Calculated properties

At the r2SCAN+rVV10 level, RbMg(NH)(NH2) in Pnma shows an abs(C_Q) for Mg of 6.58 MHz and a Mg NQR frequency ν_NQR (highest line) of 1.90 MHz.
According to r2SCAN, CrCoH in Pmma, no. 51 has a number of electrons in occupied 3d states per Cr atom of 5.2, an E_F-referenced center of mass of the occupied Cr 3d partial DOS of -2.45 eV, a number of electrons in occupied 3d states per Co atom of 7.8, an E_F-referenced center of mass of the occupied Co 3d partial DOS of -2.34 eV, a number of electrons in occupied 1s states per H atom of 1.2 and an E_F-referenced center of mass of the occupied H 1s partial DOS of -8.06 eV.
At the r2SCAN level, Na2CaF4 in I41/amd, no. 141 shows a formation enthalpy of -3.46 eV per atom.
According to r2SCAN, ordered Na1.5Li0.5PuO3 in C2/m, no. 12 has a volume per atom of 13.5 A^3/atom.
At the r2SCAN level, YSi3 in Cmcm, no. 63 shows an orbital-resolved DOS at E_F for Y 4d (eV⁻¹ per Y atom) of 0.40 and an orbital-resolved DOS at E_F for Si 3p (eV⁻¹ per Si atom) of 0.23.
At the r2SCAN level, Hf2FeRh in P4/mmm, no. 123 shows an absorption cross section per unit volume of a small sphere in water from 400 to 700 nm of 14 μm²/μm³ and an absorption cross section per unit volume of a small sphere in water from 700 to 1350 nm of 5.8 μm²/μm³.
According to r2SCAN, BaLaN4 in C2, no. 5 has a minimum N–N interatomic distance of 1.25 Å, a minimum lanthanum–nitrogen bond distance d_min of 2.42 Å and a minimum barium–nitrogen bond distance d_min of 2.61 Å.
According to HSE06, magnetoplumbite-type PbAl12O19 has a calculated VBM–CBM gap of 5.78 eV.
At the r2SCAN level, Sc4TiTa3N8 in R-3m, no. 166 shows a formation enthalpy of -1.81 eV per atom.
According to HSE06, Sc4SiS3 in I4/mmm has a calculated VBM–CBM gap of 0.00 eV.
At the r2SCAN level, YHf2Rh2 in I4/mmm, no. 139 shows an electric field gradient V_zz at Rh of -6.66 ×10²¹ V/m² and an EFG asymmetry parameter η at the Rh site of 0.00.
According to r2SCAN, La10Si3Sb3 in P-62m, no. 189 has a mean La Bader volume of 27.7 Å^3, a mean Si Bader volume of 36.6 Å^3 and a mean Sb Bader volume of 39.9 Å^3.
According to r2SCAN+U, Ni3Nb(PO4)4 in Pm, no. 6 has a spin polarization of the current of 100 %.
According to r2SCAN shifted to the HSE06 gap, Li2Tl2PuS4 in C2/m, no. 12 has a calculated optical absorption onset relative to E_g of 0.62 eV, a direct-transition absorption onset at α = 10 × 10⁴ cm⁻¹ of 2.25 eV, an α_dir(589 nm) of 9.5 per μm and a photovoltaic efficiency limit of a 0.5 μm film from direct optical transitions of 15.4 %.
At the r2SCAN level, Y2Pt5B in Cm, no. 8 shows a L* (CIELAB colour) of 78, a colour parameter a* of -1, a b* coordinate in CIELAB colour space of 4 and a C* (CIELAB color) of 4.
According to r2SCAN, Y2AsS in R-3m, no. 166 has a volume per atom of 22.9 A^3/atom.